Calculated properties

A neutral Ge vacancy in MgNi9Ge2 in P4/mmm, no. 123 (48-atom cell, from the pure elements) was studied in PET-OMat-S (machine-learned potential), where its formation enthalpy equals 3.1 eV.
A neutral Si vacancy (site 3 of 7) in PdNi7GeSi7 in Pm, no. 6 (32-atom cell, from the pure elements) was studied in DFT (PBEsol), where its formation enthalpy equals 2.1 eV.
Rh4Co5 in I4/mmm, no. 139 was studied in MACE-MPA-0 (machine-learned potential), where its modulus of rigidity (Hill average) equals 109.4 GPa, its Young's modulus E in the Hill approximation equals 280.7 GPa, its C11 equals 384.4 GPa, its C12 equals 95.48 GPa, its C13 equals 164.1 GPa and its C33 equals 318.9 GPa.
RhNiZn2 in Fm-3m, no. 225 was studied in vdW-DF-C09, where its electronic density of states near the Fermi level (within about 0.4 eV) equals 0.408 states/eV per atom.
Hf6ZrNbN8 in C2, no. 5 was studied in DFT (r2SCAN), where its cell volume per atom equals 11 Å³ per atom.
Cd at the Al position in CrCuAl in P4/nmm, no. 129 (1 in 8) was studied in PET-OMAD-S (machine-learned potential), where its ΔE_sub equals 1.4 eV.
Within DFT (PBEsol), CeRuSn in C2/m, no. 12 is found to have a formation enthalpy of -0.6 eV atom⁻¹.
Within DFT (r2SCAN), ordered Sc3Cu2Al0.5In0.5 in I4/mmm, no. 139 is found to have a volumetric mass density of 5.019 g cm⁻³, an average nearest-neighbor distance of 2.835 Å, a cell parameter a of 4.639 Å, a unit-cell edge length c of 20.47 Å, a mean separation ⟨d⟩ between aluminum and its 14 closest neighbors of 3.161 Å and a mean separation ⟨d⟩ between indium and its 14 closest neighbors of 3.162 Å.
Pb substituting for In (next to 4 S) in In6Se3S5 in R3m (1 in 12) was studied in DFT (r2SCAN), where its ΔE_sub equals -0.2 eV.
PrCoGe3 in I4mm, no. 107 was studied in DFT (PBEsol), where its total magnetic moment per atom equals 0.4 μB per atom.
The (100) surface of In3Al2Sb5 in I-4m2 (9.0 Å film) was studied in DFT (r2SCAN), where its theoretical minimum direct energy gap equals 1.091 eV.
Within HSE06+D3, a nanosheet of ordered ReS0.5Te1.5 in P-1, no. 2 (2 layers) is found to have an average nearest-neighbor distance of 2.492 Å, a thickness between the outermost atoms of 10.38 Å and a mean interlayer d-spacing of 6.729 Å.
A (001)-oriented surface of NbO2 (niobium dioxide) in P2_1/c, no. 14 (7.6 Å film) was studied in DFT (r2SCAN), where its E_vac − EF equals 4.8 eV.
Within hybrid DFT (HSE06), Sr2La4Sn3O2 in I4/mmm, no. 139 is found to have a theoretical occupied-unoccupied gap of 0.000 eV.
Within HISS, Br at the O position (site 1 of 3) in YCrO4F in C2/m, no. 12 (1 in 16) is found to have a theoretical widest DOS gap near the Fermi level EF of 3.675 eV, a theoretical occupied-unoccupied gap of 3.675 eV, a net μ_spin per cell of 1 μB and a largest local magnetic moment (spin contribution) of 0.818 μB.
Within hybrid DFT (HSE06), RuAsSe(010) surface in P2_1/c, no. 14 (9.1 Å film) (remark: doubtful: it includes the strain energy of another functional's geometry) is found to have a surface energy of 1.2 J m⁻².